With DFT (PBEsol), we obtain for a neutral Pd vacancy (next to 2 Ca, 2 Nb and 8 Pd) in CaNbPd6 (P4/mmm) (32-atom cell, from the pure elements) a defect formation energy of 1.97 eV. Calculations on a neutral vacant In site (next to 1 Ga and 3 Te) in InGaSeTe (#160) (32-atom cell, chemical potentials of the pure elements) with vdW-DF-C09 (remark: doubtful: it includes the strain energy of another functional's geometry) yield a defect formation energy of 2.06 eV. With optB88-vdW, we obtain for a neutral vacant In site (site 1 of 5) in In5GaPSb5 (#8) (36-atom cell, chemical potentials of the pure elements) (remark: doubtful: it includes the strain energy of another functional's geometry) a defect formation energy of 1.35 eV. Calculations on a neutral Ca self-interstitial in calcium diiodide (#166) (I-rich limit, 36-atom supercell) with PBEsol+D3 (remark: doubtful: it includes the strain energy of another functional's geometry) yield a defect formation energy of 7.60 eV. With MACE-MPA-0 (machine-learned potential), we obtain for a neutral Rh vacancy (12-fold site) in Y3Rh9Sn3Si2 (P-62m) (34-atom cell, from the pure elements) a defect formation energy of 1.90 eV. With r2SCAN meta-GGA, we obtain for a neutral V vacancy in VTaO4 (I-4m2) (30-atom cell, from the pure elements) a defect formation energy of 3.36 eV. Calculations on a neutral vacant Te site in UGeTe (#139) (30-atom cell, chemical potentials of the pure elements) with PET-OMat-S (machine-learned potential) yield a defect formation energy of 2.98 eV. With rVV10, we obtain for a neutral vacant S site (next to 1 Nb and 2 Zr) in Zr3NbS8 (#166) (24-atom cell, chemical potentials of the pure elements) (remark: doubtful: the cell, or its vacuum, may be too small for this result) a defect formation energy of 3.45 eV. With r2SCAN+rVV10, we obtain for a neutral Ni-on-Ir antisite defect in CaIrNi (#12) (36-atom cell, chemical potentials of the pure elements) (remark: doubtful: it includes the strain energy of another functional's geometry) a defect formation energy of 0.72 eV. With DFT (PBEsol), we obtain for a neutral vacant Li site (next to 4 Li, 4 N and 2 V) in α-lithium nitridovanadate (48-atom cell, chemical potentials of the pure elements) a defect formation energy of 2.28 eV. With DFT (PBEsol), we obtain for a neutral Mo-on-Mg antisite defect in MgZr2Mo (#123) (32-atom cell, chemical potentials of the pure elements) a defect formation energy of 0.54 eV. Calculations on a neutral vacant Zr site in ZrTi4Fe5 (#123) (40-atom cell, chemical potentials of the pure elements) with BEEF-vdW (remark: doubtful: it includes the strain energy of another functional's geometry) yield a defect formation energy of 2.75 eV.